wurtzite SiGe (space group P63mc) by revPBE (remark: doubtful: it includes the strain energy of another functional's geometry) => relative energy vs. the Cm polymorph 21.75 meV per atom
LuTaS2Se2, atomically thin sheet, isotropic in-plane strain of -0.5% by SevenNet-0 (machine-learned potential) => strain-induced change in total energy 0.370 meV per atom, average in-plane stress (tensile positive) -0.304 N/m
YNbO4 (space group P-4m2) by GGA-PBE (remark: doubtful: it includes the strain energy of another functional's geometry) => formation energy per atom -3.0 eV/atom
WMoS4, atomically thin sheet, isotropic in-plane strain of +4% by HSE06@PBE => electron affinity 4.4 eV
MnCoPtNi (space group Pmm2), ε_biax = +0.5% in the (100) plane by SevenNet-0 (machine-learned potential) => volume per atom 12 Å³/atom
CuNi (space group P-6m2) by r²SCAN (remark: doubtful) => density of states within about 0.2 eV of the Fermi energy 0.780 states/eV per atom
ZnGeO2 (space group P4/nmm) by rev-vdW-DF2 => volume per atom 14 Å³/atom
fluorite-type CoSi2 by GGA-PBEsol => density of states within about 0.2 eV of the Fermi energy 0.338 states/eV per atom, Fermi velocity averaged over the Fermi surface 7.534 10⁵ m/s
HfSi5C3Ge3 (space group P3m1) by GGA-PBEsol => density ρ 5.456 g/cc, mean nearest-neighbour (NN) spacing 2.175 Å, unit-cell edge length a 3.049 Å, lattice parameter c 21.65 Å, average Hf-site bond length (10 nearest neighbors) 2.945 Å
Sn4S5Se3 (space group Cm), Cm site ordering, fraction of unlike pairs = 46% by PBEsol0 (remark: doubtful: it includes the strain energy of another functional's geometry) => relative energy taking the Cm atomic ordering with 33% unlike-species pairs as zero -4.598 meV per atom
Ba2CuCl4I2 (space group I4/mmm) by GGA-PBE => net spin moment 0.0 μB/atom
ScInO3 (space group Cm) by MACE-MPA-0 (machine-learned potential) => arithmetic mean of the Voigt and Reuss shear moduli 41.63 GPa, aggregate Young's modulus Y (VRH) 113.6 GPa